First-principles data

Calculations on the reaction Zr* + 4 F* + THF(g) → Zr vacancy + ZrF4(THF)(g) at a top Zr atom (originally bonded to 6 F; already out on the surface, 6.4 Å from its lattice site) on fluorine-terminated m-ZrO2(-111) with a F surface density of 18.0 nm⁻² (surface: rebuilt, cell area: 1.33 nm²) with rev-vdW-DF2//r²SCAN+rVV10 (remark: not checked against measurements; the surface has many rebuilt forms, and lower ones may exist; the surface is metastable, as it has a lower form) yield an overall reaction energy per atom removed of 1.12 eV.

Calculations on the point defect Hg(Ti) in tetragonal strontium titanium oxide (space group I4/mcm) (total magnetic moment 0 μB for q = 0 and 1 μB for q = -1, metastable configuration at q = 0) with HISS (remark: one charge is never the lowest (negative U); depends on the cell's size; may include a distortion of the host itself) yield a mass-weighted displacement ΔQ between the charge states (0/-1) of 2.71 amu^½ Å and a largest displacement of an atom between the charge states (0/-1) of 0.23 Å.

With DD-PBE0 on HSE06 geometries, we obtain for the point defect Cr(Mg) in magnesium monoxide (charge 0, spin 2, about D4h symmetry, nucleus: Mg with 6 O at 2.05 to 2.11 Å, 4.23 Å from the atom with the most spin, mean of 4 alike) (remark: the isotropic part lacks core polarization) an isotropic ²⁵Mg hyperfine coupling a of -0.43 MHz and an axial ²⁵Mg hyperfine coupling b (A∥ = a + 2b) of -0.08 MHz.

Calculations on the reaction O-BF2* + H2O → O-BF(OH)* + HF (co-reactant's ligand exchange; following O-H* + BF3 → O-BF2* + HF; the grafted B is bonded to one O of the surface) on α-cristobalite SiO2(101) slab with 4.9 single Si–OH groups per square nanometer of surface (slab area 1.63 nm² per cell) with HSE06-D3(BJ)//r²SCAN+rVV10 yield a lowest unoccupied level of the slab (after the step, with any gaseous product gone, relative to vacuum) of -1.19 eV.

Calculations on the point defect B(i) in c-boron nitride (net spin moment: 1 μB for charge +2, 0 μB for charge +1) with DD-r²SCAN (remark: one charge is never the lowest (negative U)) yield a mass-weighted displacement ΔQ between the charge states (+2/+1) of 3.97 amu^½ Å and a largest displacement of an atom between the charge states (+2/+1) of 0.88 Å.

With HSE06+D3(BJ), we obtain for an O vacancy near the interface of amorphous Al2O3 on one-layer WSe2 (a-Al2O3 side, 5.8 Å from interface 1, site with 4 Al nearest neighbors) (remark: one site in one model; one charge is only metastable; an unsure charge correction; a lower structure may be missing; this method missed its lab check) a transition level above valence band of monolayer WSe2 (+2/0) of 1.97 eV, a transition level below conduction band of monolayer WSe2 (+2/0) of -0.22 eV, a transition level above valence band of amorphous Al2O3 (+2/0) of 4.28 eV and a transition level below conduction band of amorphous Al2O3 (+2/0) of 1.16 eV.

With r²SCAN with HSE06 band edges, we obtain for interstitial Ni in rhombohedral YOF (space group R-3m) (in the growth that favours it most, with chemical potentials relative to the elements of 0 eV for Ni) (remark: a lower state may be missing; an unsure finite-size correction; not checked against measurements) a formation energy with Fermi level at valence band top (charge +4) of -3.94 eV and a formation energy with Fermi level at valence band top (charge +3) of -3.53 eV.

Calculations on Co_Zr in free-standing monolayer 1T-ZrSe2 with dielectric-dependent range-separated hybrid r²SCAN (remark: depends on the cell's size; such values missed their lab check) yield a transition level above valence band (0/-1) of 0.50 eV, a transition level below conduction band (0/-1) of 1.32 eV and a transition level relative to the vacuum level (0/-1) of -5.99 eV.

With r²SCAN with HSE06 band edges, we obtain for the point defect Ag(Al) in luzonite AlAs4Ga3 (ordered alloy, chemical potentials referenced to the elemental phases) (remark: not checked against measurements) a formation energy with Fermi level in mid gap of 2.66 eV and a most stable charge with Fermi level in mid gap of -1 e.

Calculations on water attack on cluster-modeled SiGe (Si(OH)3-Ge(GeH3)3) with Si-Ge bond rupture in aqueous solution (model with 3 extra explicit waters, reacting associatively in pure water) with ωB97M-V/SMD//B3LYP-D4 (remark: this method missed its lab check) yield an electronic energy of the reactant complex relative to the separated reactants of -54.7 kJ/mol, an electronic energy of the first transition state relative to the separated reactants (Si-O forms) of -10.1 kJ/mol, an electronic energy of the first intermediate relative to the separated reactants (adduct) of -15.1 kJ/mol, an electronic energy of the second transition state relative to the separated reactants (Si-Ge breaks) of 22.4 kJ/mol, an electronic energy of the second intermediate relative to the separated reactants (with the bond broken and a new group on the center) of 0.3 kJ/mol and an electronic energy of the third transition state relative to the separated reactants (H transfer) of 9.3 kJ/mol.

With r²SCAN+rVV10, we obtain for one S atom on free-standing monolayer h-BN with a four-atom hole (one N and its three neighbours) (at its deepest site) (remark: bonds of the sheet break open) a distance from the sheet's mid-plane of 0.03 Å, a Bader charge of S of 1.39 e, a magnetic moment in the PAW sphere of S of 0.33 μB, a shortest distance from the guest S to the sheet's N of 1.63 Å, a largest displacement of an atom of the sheet of 0.50 Å and a net spin moment of 4 μB.

With r²SCAN+rVV10, we obtain for the reaction Si-Si + HCl → Si-Cl + H-Si of one molecule with one Si-Si bond in amorphous Si40O70 (SiOₓ, x = 1.75) (one typical bond, r = 2.34 Å, attacked Si with CN_O = 3 and CN_Si = 1, leaving Si with CN_O = 3 and CN_Si = 1, leaving-atom angles to the bond 102°/115°/120°) (remark: the glass is a bond-switching model; other bonds change too; the highest of 2 saddles) a zero-point correction to the transition-state energy (relative to the free gas and the empty glass) of 0.03 eV.

Calculations on a Si atom (bonded to 3 O at 1.65 to 1.69 Å and 1 Si at 2.56 Å; 1.4 Å from the defect's centre; 5.6 Å into the amorphous SiO2 from the interface at the Si face (0001) of 4H-SiC) at an O vacancy (charge 0; 5.4 Å into the amorphous SiO2 from the interface at the C face (000-1) of 4H-SiC) in a stack of N-incorporated SiO2 on the polar surfaces of 4H-SiC with HSE06 ΔSCF (remark: atoms' shifts narrowly missed their lab check; one small model of the interface; the frozen core made Si's shifts 12% too large in test molecules; includes this model's interface dipole) yield a core-level Si 2p binding-energy shift (relative to the mean line inside the 4H-SiC without the defect) of 2.54 eV.

With r2SCAN meta-GGA, we obtain for a self-supporting film (orientation (111), thickness 2.31 nm) of tetragonal titanium monoaluminide (space group P4/mmm) (hkl and uvw in the 4-atom cell basis, number of atomic layers = 10, temperature 300 K, transport direction [11-2]) (remark: not checked against measurements; a lower magnetic state may have been missed; magnetic here, unlike the bulk, perhaps spuriously; functionals differ widely on its moments) a ballistic conductance per width of 13.7 G₀/nm, a ballistic conductance per cross-sectional area of 0.460 ×10¹⁵ S/m², a ratio to the bulk's ballistic conductance per area of 0.579, a ratio to the bulk's conductivity (at the same constant relaxation time) of 0.426 and a share of the ballistic conductance in the majority spin channel of 55 %.

With HISS, we obtain for Sn on Si's site next to interstitial F in diamond cubic Si (space group Fd-3m) (net spin 0 μB at charge +1 and 1 μB at charge 0, in a metastable form at charge +1) (remark: it has rearranged away from the named sites; one charge is never the lowest (negative U); the pair isn't bound at some charges; from an extrapolated curve; such values missed their lab check) a relaxation energy (charge 0, from the geometry of charge +1) of 0.10 eV and a Huang Rhys factor (charge 0, from the geometry of charge +1) of 8.7.

With PBEsol on r²SCAN+rVV10 geometries, we obtain for a (10-10) slab in vacuum with 6 cation layers cleaved from bulk wurtzite ZnO (space group P6_3mc) (p(2×1), clean surfaces, 1 Ca on Zn sites per 34 Å², dopants in the top cation layer) (remark: the same calculation in r2SCAN+rVV10 missed its lab check) a segregation energy from the film's middle (negative if favorable) of -0.370 eV per Ca.